Simulation summary

Q: What does HISS give for Lu2S2Te (Immm)?
A: The mean electron mass is 0.34 electron masses.